Within GGA-PBEsol, a neutral Cr vacancy (site 3 of 3) in TlCr5S8 [C2/m] (28-atom cell, from the pure elements) (remark: not the ground state; doubtful: it relaxed to a cell whose proportions differ from the given one's by over 8%) is found to have a defect formation enthalpy ΔHf of 2.2 eV.
Within r²SCAN, neutral Sc(i) in Sc8N5 [R-3m] (Sc-rich limit, 52-atom supercell) (remark: doubtful) is found to have a defect formation enthalpy ΔHf of 4.8 eV.